DFT results

compound, space group, case, theory, remark, net p spin on the atom (in its PAW sphere) [electrons]
zincite (zinc oxide), -, "V_Zn-Ag_Zn associate, charge +1, spin 1, about C1 symmetry, nucleus: O with 3 Zn at 1.97 to 1.99 Å and 1 Ag at 2.25 Å, 6.25 Å from the atom with the most spin", DFT-HSE06, the ground state is unsure, -0.141
cubic MgO (magnesium oxide), "Fm3̄m, no. 225", "Ti_Mg-F_O associate, charge 0, spin 3/2, about Cs symmetry, nucleus: O with 6 Mg at 2.09 to 2.11 Å, 3.58 Å from the atom with the most spin", DFT-HSE06, -, 0.014
cubic Y2O3, Ia-3, "Si on Y's site next to Zr on Y's site, charge +1, spin 1/2, on the Y site with 6 O at a mean 2.28 Å and the Y site with 6 O at a mean 2.28 Å, about C1 symmetry, nucleus: O with 1 Zr at 2.19 Å and 3 Y at 2.25 to 2.34 Å, 2.19 Å from the atom with the most spin", DFT-HSE06, this charge is never the stable one, 0.008
alpha-Al2O3, R-3c, "F on O's site next to Y on Al's site, charge 0, spin 1/2, about C1 symmetry, nucleus: O with 3 Al at 1.77 to 1.91 Å and 1 Y at 2.22 Å, 2.22 Å from the atom with the most spin", DFT-HSE06, this charge is never the stable one, 0.030
rutile titanium dioxide, "P4₂/mnm, no. 136", "Pd_Ti defect, charge +1, spin 1/2, about C1 symmetry, nucleus: O with 1 Pd at 1.94 Å and 2 Ti at 2.16 to 2.19 Å, with the most spin", DFT-HSE06, "a lower, rearranged state exists", 0.682
beta-silicon nitride, -, "Irᵢ defect, charge +2, spin 1/2, about Ci symmetry, nucleus: N with 3 Si at 1.75 to 1.76 Å and 1 Ir at 2.53 Å, 2.53 Å from the atom with the most spin, mean of 2 alike", DFT-HSE06, -, 0.080
zircon-type hafnium silicate, -, "V_Si defect, charge +2, spin 2, about Cs symmetry, nucleus: O with 1 Si at 1.86 Å and 2 Hf at 2.28 to 2.30 Å, 4.56 Å from the atom with the most spin, mean of 2 alike", DFT-HSE06, "a lower, rearranged state exists; the state is in doubt", 0.686
rutile germanium dioxide, -, "Si_Ge-Ga_Ge associate, charge +1, spin 1, about Cs symmetry, nucleus: O with 2 Ge at 1.86 to 1.87 Å and 1 Ga at 1.93 Å, 2.7 Å from the atom with the most spin, mean of 2 alike", DFT-HSE06, -, 0.027
rutile SnO2, P42/mnm, "Hg on Sn's site, charge 0, spin 1, about D2h symmetry, nucleus: O with 2 Sn at 2.04 Å and 1 Hg at 2.13 Å, 2.13 Å from the atom with the most spin, mean of 2 alike", DFT-HSE06, -, 0.184
orthorhombic Si₂N₂O (disilicon dinitride oxide), "Cmc2₁, no. 36", "O_N-N_O associate, charge -1, spin 1/2, about C1 symmetry, nucleus: N with 3 Si at 1.72 to 1.75 Å, 1.75 Å from the atom with the most spin, the higher in isotropic coupling's size of 2 such", DFT-HSE06, this charge is never the stable one, 0.037
monoclinic zirconia, -, "N_O-Cl_O associate, charge +3, spin 1/2, on the O site with 3 Zr at a mean 2.09 Å and the O site with 3 Zr at a mean 2.09 Å, about C1 symmetry, nucleus: O with 1 N at 1.37 Å and 3 Zr at 2.26 to 2.29 Å, 1.37 Å from the atom with the most spin", DFT-HSE06, -, 0.098
low quartz (silica), -, "Zr_Si-Ge_Si associate, charge -1, spin 1/2, about C1 symmetry, nucleus: O with 1 Si at 1.61 Å, 1 Ge at 1.95 Å and 1 Zr at 2.57 Å, 1.95 Å from the atom with the most spin", DFT-HSE06, "a lower, rearranged state exists", 0.118
zircon (ZrSiO₄), -, "V_O-V_O associate, charge -3, spin 1/2, about C1 symmetry, nucleus: O with 1 Si at 1.62 Å and 2 Zr at 2.11 to 2.28 Å, 2.28 Å from the atom with the most spin", DFT-HSE06, -, 0.013
hexagonal La2O3, P-3m1, "F on O's site next to N on O's site, charge -1, spin 1/2, on the O site with 6 La at a mean 2.73 Å and the O site with 4 La at a mean 2.39 Å, about Cs symmetry, nucleus: N with 4 La at 2.30 to 2.40 Å, part of the defect, 4.63 Å from the atom with the most spin", DFT-HSE06, this charge is never the stable one; the defect's images may have set the spin's place, 0.019
wurtzite aluminum nitride, "P6₃mc, no. 186", "Ca_Al defect, charge +1, spin 1, about Cs symmetry, nucleus: N with 4 Al at 1.85 to 1.90 Å, 2.82 Å from the atom with the most spin, mean of 2 alike", DFT-HSE06, -, 0.043
hexagonal boron nitride, -, "Mg_B-C_B associate, at the measured lattice, charge -1, spin 1/2, about C1 symmetry, nucleus: N with 1 C at 1.41 Å and 2 B at 1.43 to 1.46 Å, 1.41 Å from the atom with the most spin", DFT-HSE06, this charge is never the stable one, -0.008
wurtzite gallium nitride, "P6₃mc, no. 186", "Ag_Ga defect, charge -1, spin 1/2, about C3v symmetry, nucleus: N with 3 Ga at 1.88 to 1.90 Å and 1 Ag at 2.20 Å, 3.53 Å from the atom with the most spin, mean of 3 alike", DFT-HSE06, -, 0.043
beta-Ga2O3, C2/m, "F on O's site next to Mg on Ga's site, charge +1, spin 1/2, on the O site with 3 Ga at a mean 1.91 Å and the Ga site with 6 O at a mean 2.00 Å, about C1 symmetry, nucleus: O with 2 Ga at 1.82 Å and 1 Mg at 1.96 Å, 2.84 Å from the atom with the most spin", DFT-HSE06, -, 0.028
monoclinic hafnium oxide, -, "Rhᵢ defect, charge 0, spin 1/2, about C1 symmetry, nucleus: O with 3 Hf at 2.09 to 2.23 Å and 1 Rh at 2.11 Å, 2.11 Å from the atom with the most spin", DFT-HSE06, this charge is never the stable one, 0.044
ordered Hf₀.₅Zr₀.₅O₂, "Pc, no. 7", "Ti_Hf-Mg_Hf associate, polar orthorhombic phase, Hf and Zr in alternate (001) planes, charge -1, spin 1/2, about C1 symmetry, nucleus: O with 1 Mg at 2.10 Å, 1 Hf at 2.28 Å and 1 Zr at 2.29 Å, with the most spin", DFT-HSE06, this charge is never the stable one, 0.692
c-indium oxide, -, "Ga_In-Ga_In associate, charge +1, spin 1/2, on the In site with 6 O at a mean 2.18 Å and the In site with 6 O at a mean 2.19 Å, about C1 symmetry, nucleus: O with 4 In at 2.13 to 2.27 Å, 2.65 Å from the atom with the most spin", DFT-HSE06, -, 0.071